First-principles data

Q: What does DFT-HSE06 give for the complex formed by Al-site Mg and Al-site Zn in wurtzite AlN in P6₃mc (charge 0, spin 1, about Cs symmetry, nucleus: N with 3 Al at 1.86 to 1.89 Å and 1 Zn at 1.93 Å, 3.18 Å from the atom with the most spin, mean of 2 alike)?
A: The l = 1 component of the spin population in the atom's PAW sphere is 0.098 electrons.

Q: What does LAK on r2SCAN geometries give for an In atom (neighbours O at 2.08, 2.14, 2.23, 2.26 and 2.27 Å; nearest metal In at 3.06 Å; 2.57 Å from the defect) at an O vacancy with one H 2.3 Å away (charge 0; as H on metal; the missing O was bonded to 4 In; the metals nearest to the vacant site are In at 1.9 Å, In at 2.3 Å, In at 2.6 Å, In at 2.8 Å and In at 3.5 Å) in a-InGaZnO (In:Ga:Zn = 2:1:1) (remark: a learned potential made the glass; this form is never the stable one in HSE06)?
A: The s-orbital spin population in the atom's PAW sphere is 0.006 electrons, the p contribution to the atom's net spin in its projector augmented-wave (PAW) sphere is 0.005 electrons and the spin-up minus spin-down d occupation in the atom's PAW sphere is 0.003 electrons.

Task: estimate the r2SCAN-D4/SMD//B3LYP-D4 result for the aqueous cleavage of the Si-Ge bond of Si(OH)-Ge at a corner of a ten-atom cage cut from silicon and capped with H, as on a (111) face, with Si elsewhere (a cluster model of SiGe) by HF (3 further explicit waters, etchant at 1 mol/L, associative path) (remark: this method missed its lab check; no saddle was found, so a constrained structure stands in for it).
Answer: ΔG_TS2 relative to the free reactants (Si-Ge breaking, T = 25 °C) 62.6 kJ/mol

Q: What does DFT-r2SCAN give for As on Si's site next to interstitial Cl in diamond cubic Si in Fd-3m (net spin 0 μB at charge +2 and 1 μB at charge +1) (remark: one charge is never the lowest (negative U); the pair isn't bound at some charges; such values missed their lab check)?
A: The relaxation energy in charge state +2, from the equilibrium geometry of charge state +1 is 0.21 eV, the Huang–Rhys factor in charge state +2, starting from the geometry of charge state +1 is 8.5, the effective harmonic phonon energy of the q = +2 potential energy curve in the +2/+1 configuration coordinate diagram is 25 meV, the relaxation energy in charge state +1, from the equilibrium geometry of charge state +2 is 0.12 eV, the Huang–Rhys factor in charge state +1, starting from the geometry of charge state +2 is 6.5 and the effective harmonic phonon energy of the q = +1 potential energy curve in the +2/+1 configuration coordinate diagram is 19 meV.

Task: estimate the HSE06 ΔSCF on r2SCAN+rVV10 geometries result for a Ti atom (in a molecule with no bond to the surface; bonded to 4 N) of intact adsorbed Ti(NMe2)4 on (0001)-oriented β-Si₃N₄ with surface concentrations of 6.0 × 10¹⁴ NH₂/cm² and 6.0 × 10¹⁴ NH/cm² (coverage 0.67 per nm²) (remark: its lab check passed, but had no case like this; its calibration, in a metal, may not carry over; less sure for a transition metal in a compound).
Answer: Ti 2p3/2 BE (vs. E_vac of the adsorbate-free surface, one-point calibration to experiment) 460.00 eV

Task: estimate the DFT-HSE06 result for N on C's site next to Sn on C's site in C in Fd-3m (charge 0, spin 1/2, about Cs symmetry, nucleus: C with 4 C at 1.53 to 1.55 Å, 2.35 Å from the atom with the most spin).
Answer: isotropic ¹³C hyperfine coupling constant 14.6 MHz, ¹³C anisotropic hyperfine parameter b (A∥ = a + 2b) 1.49 MHz, atomic spin population (Voronoi partitioning) 0.013 electrons, s-orbital spin population in the atom's PAW sphere 0.002 electrons and l = 1 component of the spin population in the atom's PAW sphere 0.005 electrons

Task: estimate the DFT-HSE06 result for the complex formed by In-site Mg and In-site Mg in bixbyite In₂O₃ (charge -1, spin 1/2, on the In site with 6 O at a mean 2.18 Å and the In site with 6 O at a mean 2.19 Å, about C1 symmetry, nucleus: O with 3 In at 2.14 to 2.20 Å and 1 Mg at 2.18 Å, 2.8 Å from the atom with the most spin) (remark: this charge is never the stable one).
Answer: principal component of A(¹⁷O) with the smallest absolute value 2.30 MHz, ¹⁷O principal hyperfine coupling constant (middle by magnitude) 2.55 MHz, largest-magnitude principal value of the ¹⁷O hyperfine tensor -18.9 MHz and core-polarisation term of the isotropic ¹⁷O HFCC 5.86 MHz

Q: What does DFT-HSE06 give for interstitial O near the interface of amorphous Al2O3 on amorphous InGa3Zn2O8 (2.2 Å into the amorphous InGa3Zn2O8 from interface 1, bonded to 1 Al + 1 In + 1 Zn at charge +2, bonded to 2 Al + 1 Ga + 1 Zn at charge -2) (remark: one site in one model; the glass itself may hold the carrier; includes a wider rearrangement of the stack; the defect moves or rebonds away from this site; not converged with the cell's size; its depth differs with its charge; this method missed its lab check)?
A: The (0/-2) charge transition level above the VBM of amorphous InGa₃Zn₂O₈ is 2.07 eV, the trap depth below the conduction band of amorphous InGa₃Zn₂O₈, 0/-2 transition is 0.79 eV, the (0/-2) charge transition level above the VBM of amorphous Al₂O₃ is 1.82 eV and the trap depth below the conduction band of amorphous Al₂O₃, 0/-2 transition is 3.62 eV.

Task: estimate the r2SCAN-D4//ωB97X-D3(BJ) result for the gas-phase dissociative electron attachment e⁻ + Zr(NMe2)3(OSiH3) → Zr(NMe2)2(OSiH3) + NMe2⁻ (remark: not checked against measurements).
Answer: minimum energy thermochemically required for the reaction at 0 K 3.14 eV

Task: estimate the RPBE//rev-vdW-DF2 result for the reaction Ni(CH₂CHCH₂)₂* → Ni(CH₂CHCH₂)* + CH₂CHCH₂* on Al/Ni-terminated NiAl(110) precovered with 6.4 CH₃ per nm² (0.94 nm² cell) (remark: the barrier may be far too high, as the path may not begin at the reactant's lowest pose; the layer rearranges into a higher form than its reference, and a lower one may exist).
Answer: transition-state energy relative to the gas-phase reactant 2.73 eV

Task: estimate the PBE0-D3(BJ) on r2SCAN+rVV10 geometries result for one NO molecule in amorphous Si₃₆O₇₅H₆ cell representing SiO₂ with one OH per six silicon atoms (at one cell's lowest site, centred 3.14 Å from the nearest atom of the undisturbed glass, closest contact N to H 2.10 Å) (remark: not checked against measurements; the glass is a bond-switching model; the search can miss sites where the gas takes an electron or reacts).
Answer: E(host + dissolved gas) − E(host) − E(free gas) -0.32 eV

Task: estimate the DFT-r2SCAN result for an In atom (bonded to 5 O at 2.02 to 2.23 Å) in amorphous indium-zinc oxide (1:1 In:Zn) (defect-free, quenched sample 6) (remark: such values missed their lab check, which had only other elements; a learned potential made the glass).
Answer: ¹¹⁵In nuclear quadrupole coupling constant (C_Q) -326 MHz and electric field gradient asymmetry parameter 0.46

Task: estimate the optB88-vdW//rev-vdW-DF2 result for the reaction Hf(MeCp)(NH2)* → Hf(MeCp)* + NH2* on Hf/N-terminated HfN(100) (remark: this method puts whole depositions too far uphill).
Answer: energy of reaction with all species adsorbed separately 1.15 eV

Q: What does DFT-PBEsol give for the band of the antisymmetric C-H stretch of CH3 bonded to Pt (6 modes per cell) at the reacting site after the step Pt(MeCp)Me3 → C9H15Pt* + H* (Pt(MeCp)Me3 dissociates at a C-H bond of the ring's methyl) on clean (111) surface of iridium (1.0 nm² cell) (remark: the product may have lower forms)?
A: The average length of the stretching bonds is 1.102 Å.

Task: estimate the DFT-HSE06 result for Hf-site Ti in hafnon (HfSiO₄) (charge +1, spin 1/2, about C1 symmetry, nucleus: Hf with 8 O at 2.06 to 2.32 Å, 2.13 Å from the atom with the most spin) (remark: the isotropic part lacks core polarization).
Answer: principal component of A(¹⁷⁷Hf) with the smallest absolute value -17.0 MHz, ¹⁷⁷Hf HFC principal value A_ii (second largest in magnitude) -18.1 MHz and ¹⁷⁷Hf principal hyperfine coupling constant (largest in magnitude) -19.5 MHz

Q: What does DFT-r2SCAN give for an O atom (bonded to 2 Ga and 2 Zn; 3.29 Å from the defect) at interstitial H (charge -1; as a hydroxyl; nearest metals Zn at 2.2 Å, Zn at 2.5 Å, Ga at 2.7 Å, Ga at 2.8 Å and Ga at 3.0 Å) in amorphous Ga-Zn oxide (Ga:Zn = 1:1) (remark: not checked against measurements; a learned potential made the glass; metals trap two of the electrons; without the cell's charged background, about 0.2 eV higher per unit of positive charge; with the core hole its sign may differ)?
A: The initial-state O 1s core-level binding energy shift relative to the O average in the defect-free film is 0.14 eV and the initial-state oxygen 1s core-electron binding energy minus that of the same atom without the defect is 0.06 eV.